{"compound": "O3RuTi", "space_group": "R-3", "method": "PBEsol", "minimum optical phonon frequency ω_min at the Γ point (imaginary modes negative) [cm⁻¹]": 174.9}
{"compound": "Si2Ta", "space_group": "Cmcm", "method": "PBEsol", "minimum optical phonon frequency ω_min at the Γ point (imaginary modes negative) [cm⁻¹]": 70.24}
{"compound": "Mg2SeTe", "space_group": "P3m1", "system": "at a pressure of 6 GPa", "method": "PBEsol", "minimum optical phonon frequency ω_min at the Γ point (imaginary modes negative) [cm⁻¹]": 31.80}
{"compound": "In4AlN5", "space_group": "Imm2", "system": "+1.2% uniaxial strain along [010]", "method": "r2SCAN", "minimum optical phonon frequency ω_min at the Γ point (imaginary modes negative) [cm⁻¹]": 82.48}
{"compound": "wolframite NiO4W", "system": "biaxially strained by +0.75% in the (010) plane", "method": "r2SCAN", "remark": "not the ground state", "minimum optical phonon frequency ω_min at the Γ point (imaginary modes negative) [cm⁻¹]": 94.20}
{"compound": "Cd8S6SeTe", "space_group": "Pm", "method": "PBEsol", "minimum optical phonon frequency ω_min at the Γ point (imaginary modes negative) [cm⁻¹]": 34.79}
{"compound": "AsNO", "space_group": "P32", "method": "PBEsol", "minimum optical phonon frequency ω_min at the Γ point (imaginary modes negative) [cm⁻¹]": 130.9, "relative permittivity ε_r (electronic contribution, averaged over directions)": 4.621, "n_∞ (orientational average)": 2.150, "birefringence (n_e − n_o)": 0.078}
{"compound": "AgHS", "space_group": "Aem2", "system": "+0.75% biaxial strain in the (100) plane", "method": "r2SCAN+D3(BJ)", "minimum optical phonon frequency ω_min at the Γ point (imaginary modes negative) [cm⁻¹]": 48.13}
{"compound": "Al2BGa4P7", "space_group": "R3m", "method": "r2SCAN", "minimum optical phonon frequency ω_min at the Γ point (imaginary modes negative) [cm⁻¹]": 51.39, "directionally averaged lattice thermal conductivity κ_L at 300 K [W m⁻¹ K⁻¹]": 15.57, "lattice thermal conductivity perpendicular to the c axis at 300 K [W m⁻¹ K⁻¹]": 16.73, "mean κ_lat of the monoisotopic crystal at T = 300 K [W m⁻¹ K⁻¹]": 15.81}
{"compound": "Sr2PdPt", "space_group": "R3m", "system": "on the lattice of Sr2PdCu", "method": "PET-MAD-S 1.6 (machine-learned potential)", "minimum optical phonon frequency ω_min at the Γ point (imaginary modes negative) [cm⁻¹]": 63.02}
{"compound": "P2Sc3Se", "space_group": "Immm", "method": "PBEsol", "minimum optical phonon frequency ω_min at the Γ point (imaginary modes negative) [cm⁻¹]": 122.1}
{"compound": "In4Al2P3Sb3", "space_group": "P3m1", "method": "r2SCAN", "minimum optical phonon frequency ω_min at the Γ point (imaginary modes negative) [cm⁻¹]": 27.94}
{"compound": "Mo2Ti3", "space_group": "R-3m", "system": "biaxially strained by -1% in the (0001) plane", "method": "EAM (force field)", "minimum optical phonon frequency ω_min at the Γ point (imaginary modes negative) [cm⁻¹]": 172.6}
{"compound": "BeS", "space_group": "P42/mnm", "method": "r2SCAN", "minimum optical phonon frequency ω_min at the Γ point (imaginary modes negative) [cm⁻¹]": 71.74, "directionally averaged lattice thermal conductivity κ_L at 300 K [W m⁻¹ K⁻¹]": 67.17, "lattice thermal conductivity perpendicular to the c axis at 300 K [W m⁻¹ K⁻¹]": 53.76, "lattice thermal conductivity parallel to c (300 K) [W m⁻¹ K⁻¹]": 94.01, "mean κ_lat of the monoisotopic crystal at T = 300 K [W m⁻¹ K⁻¹]": 70.10}
{"compound": "CaPt3Sc2", "space_group": "P4/mmm", "method": "SOGGA", "minimum optical phonon frequency ω_min at the Γ point (imaginary modes negative) [cm⁻¹]": 57.89}
{"compound": "MgBi2O6", "space_group": "P42/mnm", "system": "+2% uniaxial strain along [001]", "method": "N12", "minimum optical phonon frequency ω_min at the Γ point (imaginary modes negative) [cm⁻¹]": 53.52}
{"compound": "PdNi2Ge4", "space_group": "R-3m", "method": "HSE06", "minimum optical phonon frequency ω_min at the Γ point (imaginary modes negative) [cm⁻¹]": 78.43}
{"compound": "Al4AsBi3", "space_group": "Pmm2", "method": "LDA", "minimum optical phonon frequency ω_min at the Γ point (imaginary modes negative) [cm⁻¹]": 41.84}
{"compound": "YIn2BiSeS3", "space_group": "Pm", "method": "PBEsol", "minimum optical phonon frequency ω_min at the Γ point (imaginary modes negative) [cm⁻¹]": 39.13}
{"compound": "Al2As3Ga2Sb", "space_group": "Amm2", "method": "PBEsol", "minimum optical phonon frequency ω_min at the Γ point (imaginary modes negative) [cm⁻¹]": 45.21, "directionally averaged lattice thermal conductivity κ_L at 300 K [W m⁻¹ K⁻¹]": 23.96, "mean κ_lat of the monoisotopic crystal at T = 300 K [W m⁻¹ K⁻¹]": 24.34}
{"compound": "Ag2Au3In", "space_group": "P-6m2", "system": "shear strain of +2.25% between the [11-20] and [0001] directions", "method": "PET-OMAD-S (machine-learned potential)", "minimum optical phonon frequency ω_min at the Γ point (imaginary modes negative) [cm⁻¹]": 33.76}
{"compound": "Ca4CdPd4Zn", "space_group": "C2/m", "method": "r2SCAN", "minimum optical phonon frequency ω_min at the Γ point (imaginary modes negative) [cm⁻¹]": 63.54}
{"compound": "NSc2", "space_group": "P63mc", "system": "biaxially strained by +2.4% in the (11-20) plane", "method": "PBEsol", "minimum optical phonon frequency ω_min at the Γ point (imaginary modes negative) [cm⁻¹]": 44.81}
{"compound": "O3SrZr", "space_group": "R3c", "method": "rigid-ion Morse (force field)", "minimum optical phonon frequency ω_min at the Γ point (imaginary modes negative) [cm⁻¹]": 11.31}